Simulation summary

Formula  Symmetry  Case  Theory  Remark  Result
toluene adsorbed on hydroxylated α-Al2O3(0001), with 15.3 bridging OH per nm²  -  undissociated, 0.73 molecules/nm²  rev-vdW-DF2//r2SCAN+rVV10  not checked against measurements  adsorption energy (negative if bound) -0.55 eV
Σ11 (441)/(-2-25)[1-10] asymmetric tilt grain boundary in diamond-cubic Si  -  -  DFT-r2SCAN  not checked against measurements  grain boundary energy 0.730 J/m²; excess volume per area 0.06 Å
4-layer stack of MoSi2N4 in AbBcBbA BcCaCcB AbBcBbA BcCaCcB stacking  -  site letters run upward through the stack, cations lowercase and anions uppercase  DFT (LDA)  not checked against measurements  mean electrostatic potential at layer 2's atoms minus layer 1's (from the bottom) 133.5 mV; mean electrostatic potential at layer 3's atoms minus layer 2's (from the bottom) -129.5 mV; mean electrostatic potential at layer 4's atoms minus layer 3's (from the bottom) 127.8 mV
amorphous WO3 with 4.1 OH per nm² (a model of tungsten's native oxide)  -  reaction butanal → C4H7O* + H* (by C-H scission), 1.46 nm² cell  HSE06-D3(BJ)//r2SCAN+rVV10  not checked against measurements; one patch of a glass that a learned potential made  reaction energy (from the separated reactants to the adsorbed products) -0.57 eV
gas-phase dissociative ionization e⁻ + Ta(CH2Ph)Cl4 → TaCl4 + CH2Ph⁺ + 2 e⁻  -  -  r2SCAN-D4//ωB97X-D3(BJ)  not checked against measurements  thermochemical threshold energy at 0 K 9.24 eV
4H-SiC  P63mc  As on Si's site next to a vacancy of C, 4H polytype, charge +2, spin 1/2, on the hexagonal site of C and the hexagonal site of Si, about C3v symmetry  PBEsol on HSE06 geometries  -  net spin on all the As atoms 0.20 electrons; net spin on all the C atoms 0.36 electrons; net spin on all the Si atoms 0.44 electrons
free-standing 1T-HfS2 monolayer with Cl at the S site  -  -  r2SCAN+rVV10  a shallow level, mostly set by the cell's size; depends on the cell's size; such values missed their lab check  transition level above valence band (+1/0) 1.39 eV; transition level below conduction band (+1/0) 0.23 eV; transition level relative to the vacuum level (+1/0) -5.32 eV
gas-phase reaction MoOBr4 + H2 → Mo(O)HBr3 + HBr  -  -  transition-state theory on r2SCAN-D4//PBE0-D3(BJ)  not checked against measurements  log10 of the rate per molecule in s⁻¹ under 100 Pa of the co-reactant (200 °C) -8.5; log10 of the rate per molecule in s⁻¹ under 100 Pa of the co-reactant (300 °C) -6.3; log10 of the rate per molecule in s⁻¹ under 100 Pa of the co-reactant (400 °C) -4.8
gas-phase dissociation TiF3(NMe2)⁻ → TiF2(NMe2)⁻ + F  -  -  ωB97M-V//ωB97X-D3(BJ)  not checked against measurements; a ground state's spin is unsure  dissociation energy at 0 K 6.45 eV
Si0.5Ge0.5(100)-(2×1):Cl (one Cl per dimer atom)  -  etch step (*Ge)SiCl3 → *GeCl + SiCl2(g) (SiCl2 leaving; once the site has reacted with 2 Cl2), at the Si that starts bonded to Cl at 2.07, Cl at 2.07, Cl at 2.08, Cl at 2.69 and Ge at 2.55 Å, whose 2.07 Å bond breaks, whose 2.55 Å bond breaks, 1.22 nm² cell  transition-state theory on RPBE//r2SCAN+rVV10  r2SCAN+rVV10 missed its lab check on barriers; includes the strain of a crowded layer; one random arrangement of the alloy  log10 of the rate constant of crossing the barrier in s⁻¹ (25 °C) -1.0; log10 of the rate constant of crossing the barrier in s⁻¹ (250 °C) 5.2; log10 of the rate constant of crossing the barrier in s⁻¹ (600 °C) 8.4
bare NiSi(010), in the setting Pnma, whose b is the shortest axis  -  surface Ni atom (bonded to 3 Si, and to N of the adsorbate; 0.2 Å above the adsorbate-free surface's top heavy atom) beside reacted NF3 (split into N (on Ni and Si) and 3 × F (on Si)), coverage 0.89 per nm²  r2SCAN on r2SCAN+rVV10 geometries  the thin slab distorts; the surface is metastable, as it has a lower form; other products may be lower  Bader charge of Ni (ground state) -0.02 e; Bader charge of Ni (with the core hole, counting its charge) 0.22 e
Ni3Si2  Cmcm  -  r2SCAN+rVV10//rev-vdW-DF2  -  harmonic enthalpy of formation at 298 K -0.514 eV/atom
amorphous InGaZnO4  -  Zn atom (with a share of the trapped electrons; neighbours O at 2.07, 2.09 and 2.11 Å; nearest metal Zn at 2.79 Å; 1.62 Å from the defect) at an O vacancy (charge 0; the missing O was bonded to 1 In and 3 Zn; nearest metals Zn at 1.6 Å, In at 1.7 Å, Zn at 1.8 Å, Zn at 2.8 Å and Zn at 3.3 Å)  DFT-r2SCAN  a learned potential made the glass; includes a lasting rearrangement of the glass  gain of s electrons in the atom's sphere (relative to the same atom without the defect) 0.07
atomic H adsorbed on bare tetragonal W2N(001), of the β-Mo2N type  -  coverage 0.68 per nm²  vdW-DF2  the same calculation in r2SCAN+rVV10 missed its lab check; the surface is metastable, as it has a lower form  adsorption energy (negative if bound) -3.06 eV; adsorption energy (against half a free H2 molecule) -0.62 eV
reaction Al(C2H5)3* → Al(C2H5)2* + C2H5* on Al/Ni-terminated NiAl(110) precovered with 1.8 (Cp) per nm²  -  supercell area of 1.64 nm²  harmonic transition-state theory on RPBE//rev-vdW-DF2  only an estimate, as no saddle converged; may be too fast, as any rise to the separated fragments isn't counted  log10 of the reaction probability per collision from the gas (300 °C, if the layer doesn't block it) -12.2
Rh2Si  Pnma  carbon displaced off-center from the silicon lattice site  DFT-r2SCAN  -  relaxation volume (192-site supercell) -1.2 Å³; distance from the defect atom to the nearest Rh atom 2.00 Å; displacement of the C defect atom from the center of its site 0.94 Å; Bader charge of the C defect atom -0.53 e
K + Re system (two neutral atoms in free space)  -  lowest state found, referenced to the free atoms  scalar-relativistic r2SCAN  not checked against measurements; lacks spin-orbit coupling, which matters here  interaction energy (1 Å apart) 142.3 eV; interaction energy (1.1 Å apart) 91.18 eV; interaction energy (1.2 Å apart) 59.71 eV; interaction energy (1.3 Å apart) 39.70 eV; interaction energy (1.4 Å apart) 26.38 eV; interaction energy (1.5 Å apart) 17.50 eV
amorphous In-Ga-Zn oxide (In:Ga:Zn = 1:4:1)  -  Ga atom (neighbours O at 1.86, 1.88 and 1.89 Å; nearest metal Zn at 2.90 Å; 4.66 Å from the defect) with the most spin in its sphere at an O vacancy holding one H (charge 0; as H on metal; the missing O was bonded to 1 In and 3 Ga; nearest metals Ga at 1.8 Å, Ga at 2.0 Å, Ga at 2.4 Å, In at 2.5 Å and Ga at 3.3 Å)  DFT-r2SCAN  a learned potential made the glass; this form is never the stable one in HSE06  net s spin on the atom (in its PAW sphere) 0.123 electrons; net p spin on the atom (in its PAW sphere) 0.115 electrons; net d spin on the atom (in its PAW sphere) 0.006 electrons
gaseous BH2(PH3)⁻  -  singlet, rearranged, anion of: dihydrido(phosphine)boron  ωB97X-D3(BJ)  -  zero-point energy 1.235 eV; lowest harmonic wavenumber 224 cm-1; highest harmonic wavenumber 2369 cm-1
uncovered (111) face of copper  -  surface Cu atom (bonded to 9 Cu, and to Cl and Al of the adsorbate; 0.1 Å above the adsorbate-free surface's top heavy atom; one of 2 alike) beside intact adsorbed AlCl3, at a coverage of 1.14/nm²  r2SCAN+rVV10  -  shortest bond length Cu-Cu 2.52 Å; longest bond length Cu-Cu 2.56 Å; bond length Cu-Cl (to the adsorbate) 2.52 Å; bond length Cu-Al (to the adsorbate) 2.66 Å
splitting of surface-bound SiHN(CH3)2 into surface-bound N(CH3)2 and SiH on the Si-terminated (210) face of HfSi (b shortest, a longest)  -  -  rev-vdW-DF2  -  N-Si distance in the transition state (breaking bond) 2.73 Å; magnitude of the transition state's imaginary frequency (rigid slab) 108 cm-1; net Bader charge on the adsorbate in the transition state -0.81 e; zero-point correction to the forward barrier -0.05 eV
Nb + Pd system (two neutral atoms in free space)  -  unrestricted formalism, lowest electronic state obtained  scalar-relativistic MP2  unlike r2SCAN's  net number of unpaired spins (0.45 Å apart) 3
clean (110) facet of W  -  reaction C5HF6O2* + H2 → Hhfac + H* at a full inhibitor layer of hexafluoroacetylacetone (enol) (bound by Hhfac → C5HO2F6* + ½ H2; 2.0 per nm²), surface cell area 1.48 nm²  r2SCAN+rVV10  this method missed its lab check on layers' densities and losses  transition-state energy (relative to the separated reactants) 0.74 eV; largest barrier from a minimum on the path itself 2.25 eV; reaction energy (from the separated reactants to the adsorbed products) 0.21 eV; reaction energy (from the separated reactants to the separated products) 3.64 eV; desorption energy of the gaseous product 3.43 eV
a-Si3N4 slab terminated by NH2 (4.3 nm⁻²) and NH (4.3 nm⁻²)  -  reaction Ru(tmm)(CO)3 → Ru(tmm)(CO)2* + CO (Ru(tmm)(CO)3 = tricarbonyl(trimethylenemethane)ruthenium) at a full inhibitor layer of benzenethiol (bound by PhSH + NH2* → C6H5S* + NH3; 3.4 per nm²), cell footprint 1.16 nm², gas pressure set to 10 Pa  transition-state theory on optB88-vdW//r2SCAN+rVV10  not checked against measurements; a higher saddle may lie on the way; from a constrained structure, not a true saddle; its edge-sharing tetrahedra may be unusually reactive; one patch of a glass that a learned potential made; the slab has a lower form; with estimated vibrations  log10 of the net rate per site in s⁻¹, ignoring competing reactions (150 °C) -28.7; log10 of the net rate per site in s⁻¹, ignoring competing reactions (250 °C) -23.2; log10 of the net rate per site in s⁻¹, ignoring competing reactions (350 °C) -19.5
surface reaction CF3C(O)O_ads → CF2C(O)O_ads + F_ads on single-crystal Rh(211)  -  -  rev-vdW-DF2  -  C-F distance in the transition state (breaking bond) 2.72 Å; magnitude of the transition state's imaginary frequency (rigid slab) 89 cm-1; net Bader charge on the adsorbate in the transition state -1.13 e; zero-point correction to the forward barrier -0.09 eV
the gas-phase dissociation BMeI → BMe + I  -  -  PBE0-D3(BJ)//ωB97X-D3(BJ)  not checked against measurements  bond dissociation energy at 0 K 2.81 eV
O vacancy decorated with H and F near the interface of amorphous Al2O3 on amorphous InGaZnO4  -  2.4 Å deep in a-InGaZnO4, measured from interface 1  HISS  one site in one model; not checked against measurements  binding energy (positive if bound) relative to a free H atom and a free F atom (charge 0 before and after) 7.76 eV; binding energy (positive if bound) relative to a free H atom and a free F atom (Fermi level at the CBM of amorphous InGaZnO4) 8.29 eV
rutile germanium oxide  -  S_O, neutral point defects, number density 1·10²⁰ cm⁻³  PBEsol (partly with r2SCAN force constants) + T-matrix and Boltzmann transport  the same calculation in r2SCAN missed its lab check  mean phonon-defect scattering rate from the mass change alone (1.5 THz) 0.0096 ns⁻¹; mean phonon-defect scattering rate from the mass change alone (2 THz) 0.030 ns⁻¹; mean phonon-defect scattering rate from the mass change alone (3 THz) 0.16 ns⁻¹; mean phonon-defect scattering rate from the mass change alone (4 THz) 0.53 ns⁻¹; mean phonon-defect scattering rate from the mass change alone (6 THz) 17 ns⁻¹; mean phonon-defect scattering rate from the mass change alone (8 THz) 18 ns⁻¹
zirconium oxide  Pca21  Nb_Zr  DD-RSH-CAM  this method missed its lab check on levels  zero phonon line (hole capture at charge 0) 4.40 eV; relaxation energy (hole capture at charge 0) 1.10 eV; mean phonon energy (hole capture at charge 0) 76 meV; lower bound on the Huang Rhys factor (hole capture at charge 0) 14.5; classical barrier to nonradiative capture (hole capture at charge 0) 2.48 eV; emission peak if radiative (hole capture at charge 0) 3.30 eV
AlMe3 adsorbed on α-quartz SiO2(0001) with 9.7 geminal silanols per nm²  -  undissociated, 0.70 molecules/nm²  ωB97M-V//r2SCAN+rVV10  the same calculation in r2SCAN+rVV10 missed its lab check; counts from the monomer, though the vapour can be largely dimers  adsorption energy (negative if bound) -0.99 eV
amorphous In-Ga-Zn-O (In:Ga:Zn = 1:3:2)  -  Ga atom (bonded to 4 O; 3.24 Å from the defect) at an O vacancy holding one H (charge -1; as H on metal; the missing O was bonded to 2 Ga and 1 Zn; nearest metals Zn at 1.2 Å, Ga at 1.8 Å, Ga at 2.2 Å, Zn at 3.1 Å and Zn at 3.6 Å)  DFT-r2SCAN  such values missed their lab check; a learned potential made the glass; metals trap two of the electrons, and in HSE06 such forms are almost never as stable as charge +1; includes a lasting rearrangement of the glass  quadrupole coupling C_Q of ⁷¹Ga -18.3 MHz; field-gradient asymmetry η 0.74
the gas-phase dissociative electron attachment e⁻ + Et2O → OEt + C2H5⁻  -  parent molecule: diethyl ether  r2SCAN-D4//ωB97X-D3(BJ)  not checked against measurements; a structure keeps a stray imaginary mode  thermochemical threshold energy at 0 K 3.62 eV